hybrid DFT (HSE06) predicts that Au9Nb2Hf in P-3m1 has a V/N of 18.1 A^3/atom.
HSE06+D3(BJ) gives AgAuN4Te2 in P-1 a compression modulus of 9 GPa.
PBEsol+DMFT predicts that Pd3Nb in Fmmm has a calculated band gap of 0.00 eV.
DFT (PBEsol) predicts that HfS2 in Pbcn has a highest Γ-point phonon frequency of the simulation cell of 400.8 cm⁻¹.
SCAN+rVV10 predicts that TiSi2C3 in Imm2 has a calculated band gap of 1.22 eV.
HISS+SOC predicts that ordered ZnS0.25Se0.75 in P3m1 has a calculated band gap of 2.84 eV.
hybrid DFT (HSE06) predicts that ScBiS3 in R3c (+1.6% uniaxial strain along [1-100]) has a mean ε_trans of -0.533 %.
optB86b-vdW predicts that NiCoLaAs2 in I-4m2 (-3% strain along [001], no Poisson relaxation) has an electronic DOS in a window of about ±0.2 eV centered on the Fermi energy of 0.860 states/eV per atom, a spin polarization near the Fermi level of -37.51 %, a maximum local spin moment of 0.393 Bohr magnetons, a strain energy per atom of 6.588 meV per atom and a longitudinal stress in uniaxial tension (+) or compression (−) of -4.425 GPa.
DFT (r2SCAN) predicts that Ti2WNi in Fm-3m has an electronic DOS in a window of about ±0.2 eV centered on the Fermi energy of 0.442 states/eV per atom, a mean Fermi velocity ⟨vF⟩ of 3.217 10⁵ m/s, a direction-averaged Drude plasma frequency of 3.280 eV and an orientationally averaged ρλ figure of merit of 18.10 10⁻¹⁶ Ω m².
DFT (LDA) gives B3P2Sb in P3m1 a formation enthalpy of -0.02 eV/atom.
DFT (PBEsol) predicts that Sn2ZnNiO6 in R3 has a polycrystalline shear modulus in the Voigt-Reuss-Hill approximation of 63.93 GPa, a Hill Young's modulus EH of 170.7 GPa, an elastic stiffness coefficient c11 of 300.0 GPa, an elastic stiffness coefficient c12 of 154.4 GPa, an elastic stiffness coefficient c13 of 112.5 GPa and an elastic stiffness coefficient c33 of 222.3 GPa.
hybrid DFT (HSE06) gives CdY2PbO6 in R3 a calculated smallest direct gap of 2.950 eV.